Computed values

formula; case; functional; remark; result
amorphous In-Ga oxide (In:Ga = 1:1); "O atom (neighbours Ga at 1.91 Å (which has 5 O), Ga at 1.93 Å (5 O), In at 2.31 Å (5 O), In at 2.50 Å (6 O); 2.71 Å from the defect) at interstitial H (charge -1; as H on metal; nearest metals In at 1.8 Å, In at 2.1 Å, Ga at 2.7 Å, In at 3.2 Å and Ga at 3.4 Å)"; LAK on r2SCAN geometries; "such values missed their lab check; a learned potential made the glass; usually not the lowest form at this charge; includes a lasting rearrangement of the glass"; "C_Q (e²qQ/h) of ¹⁷O -3.56 MHz; η (EFG) 0.35"
amorphous form of Ga2O3; O atom (bonded to 3 Ga at 1.88 to 1.94 Å) (the higher in coupling of 2 such), defect-free quenched configuration #7; LAK on r2SCAN geometries; "such values missed their lab check; a learned potential made the glass"; C_Q (e²qQ/h) of ¹⁷O 6.48 MHz
amorphous Ga-Zn oxide (Ga:Zn = 1:2); "O atom (bonded to 1 Ga and 3 Zn; 3.66 Å from the defect) at interstitial H (charge +1; as a hydroxyl; nearest metals Ga at 2.5 Å, Zn at 2.6 Å, Zn at 2.7 Å, Ga at 2.8 Å and Zn at 3.0 Å)"; HSE06 on r2SCAN geometries; "such values missed their lab check; a learned potential made the glass; includes a lasting rearrangement of the glass"; C_Q (e²qQ/h) of ¹⁷O 5.09 MHz
amorphous ternary oxide containing gallium and zinc in a mole ratio of 2 to 1; O atom (bonded to 2 Ga and 1 Zn at 1.82 to 1.96 Å), defect-free quenched configuration #3; LAK on r2SCAN geometries; "such values missed their lab check; a learned potential made the glass"; C_Q (e²qQ/h) of ¹⁷O 5.62 MHz
amorphous In-Zn oxide (In:Zn = 1:1); "O atom (bonded to 3 In and 1 Zn; to 4 In without the defect; 2.15 Å from the defect) at an O vacancy (charge +2; the missing O was bonded to 3 In and 1 Zn; nearest metals Zn at 1.8 Å, In at 2.5 Å, In at 2.7 Å, In at 2.7 Å and Zn at 3.0 Å)"; DFT (r2SCAN); "such values missed their lab check; a learned potential made the glass; includes a lasting rearrangement of the glass; the sign means little, as η is near 1"; "C_Q (e²qQ/h) of ¹⁷O 1.13 MHz; η (EFG) 0.99"
amorphous ternary oxide containing indium and gallium in a mole ratio of 3 to 1; "O atom (bonded to 4 In; to 3 In without the defect; 3.75 Å from the defect) at interstitial H (charge -1; as a hydroxyl; nearest metals Ga at 2.4 Å, In at 2.4 Å, In at 2.5 Å, In at 2.7 Å and In at 3.5 Å)"; DFT (r2SCAN); "such values missed their lab check; a learned potential made the glass; metals trap two of the electrons, and in HSE06 such forms are almost never as stable as charge +1; includes a lasting rearrangement of the glass"; "C_Q (e²qQ/h) of ¹⁷O 4.01 MHz; η (EFG) 0.58"
amorphous form of In2O3; "O atom (of a hydroxyl; neighbours In at 2.35 Å (which has 7 O), In at 2.43 Å (5 O), In at 2.46 Å (5 O); H at 0.969 Å; 0.97 Å from the defect) at interstitial H (charge -1; as a hydroxyl; nearest metals In at 2.6 Å, In at 2.7 Å, In at 2.8 Å, In at 2.8 Å and In at 2.9 Å)"; LAK on r2SCAN geometries; "such values missed their lab check; a learned potential made the glass; metals trap two of the electrons, and in HSE06 such forms are almost never as stable as charge +1; includes a lasting rearrangement of the glass"; "C_Q (e²qQ/h) of ¹⁷O -7.19 MHz; η (EFG) 0.23"
amorphous oxide with a metal composition of In:Ga:Zn = 10:1:1; "O atom (bonded to 4 In; 3.94 Å from the defect) at an O vacancy holding one H (charge -1; as H on metal; the missing O was bonded to 4 In; nearest metals In at 2.0 Å, In at 2.4 Å, Zn at 2.6 Å, In at 2.8 Å and In at 2.8 Å)"; HSE06 on r2SCAN geometries; "such values missed their lab check; a learned potential made the glass; it may ionize in a larger cell; metals trap two of the electrons, and in HSE06 such forms are almost never as stable as charge +1; includes a lasting rearrangement of the glass"; C_Q (e²qQ/h) of ¹⁷O 2.97 MHz